DFT results

[r²SCAN] Fe4NiAl8 (I-42m): maximum local magnetic moment = 2.49 μ_B, magnetic polarization J = 0.00 T, absolute value of the spin polarization at EF = 0.0 %, ferromagnetic stabilization energy relative to the lowest competing magnetic order = -33 meV per magnetic atom